[r²SCAN+D3(BJ)] CdSnO2 (P4mm, no. 99), at 0.5 GPa: calculated Eg (direct) = 1.240 eV
[PBE] Pb2FeNbO6 (P4/mmm, no. 123), +1.2% biaxial strain in the (001) plane (remark: not the ground state): net spin moment = 0.41 μB per atom
[LDA] Si4C3Ge (R3m, no. 160): ΔHf = 0.04 eV atom⁻¹
[PET-OMat-S (machine-learned potential)] Ga5AlSb6 (Pm, no. 6): ΔHf = -0.14 eV atom⁻¹
[PBEsol] B2 LuAu (Pm-3m): DOS near EF (about ±0.2 eV) = 0.492 states/eV per atom, average Fermi velocity = 7.080 10⁵ m/s
[PW91] Sr2ZrSnO6 (P4/m, no. 83) (remark: doubtful: it includes the strain energy of another functional's geometry): ΔHf = -2.83 eV atom⁻¹
[HSE06] ordered Hf0.25Ti0.75O2 (C222, no. 21), -2% biaxial strain in the (001) plane: calculated band gap = 3.68 eV
[PBEsol] Bi2O2Se (I4/mmm) (remark: without LO-TO splitting): highest optical phonon frequency at Γ = 433 cm^-1
[PBEsol] TiHf (R-3m): crystallographic density Dx = 9.761 g/cm^3, nearest-neighbor distance averaged over all atoms = 2.993 Å, a-axis length = 3.024 Å, cell parameter along the c axis = 14.58 Å, shortest interatomic distance involving Ti = 2.993 Å
[GW (G0W0@PBE)] In2AlN3 (P3m1, no. 156): calculated Eg (direct) = 0.814 eV
[PW91] ordered Zn2Sn0.5Si0.5O4 (C2/m, no. 12), on the lattice of Cd4SnSiO8: electron band mass = 0.18 m_0
[revPBE] ordered In0.8Ga0.2As (R3m, no. 160), at 4 GPa: cell volume per atom = 27.6 Å^3/atom